Calculated properties

With LDA, we obtain for Zn₄SSe₂Te (space group P4/mmm, tetragonal) (remark: doubtful: it includes the strain energy of another functional's geometry) a heat of formation of -0.3 eV/atom. Calculations on Ca4As2BrI (space group R-3m) with r2SCAN yield a heat of formation of -1.8 eV/atom. With BEEF-vdW, we obtain for ZrNi₆Si₄ (space group P-6m2, hexagonal) a heat of formation of -0.6 eV/atom. Calculations on In₅P₄Sb (space group I-4, tetragonal) with r2SCAN+D4 yield a heat of formation of -0.3 eV/atom.